In2SbAs in P-4m2, Mg substituting for In, 1 in 16
functional: PW91
remark: doubtful: it includes the strain energy of another functional's geometry
substitution energy E_sub: -0.16 eV